[PBE0] monoclinic hafnium oxide (space group P21/c), nearest-neighbor In_{Hf}–Lu_{Hf} pair (remark: the host may rearrange around In_Hf–Lu_Hf(0)): E_bind (energy released on pairing) for (In_{Hf}-Lu_{Hf})⁰ formed from In_{Hf}⁰ + Lu_{Hf}⁰ = 1.32 eV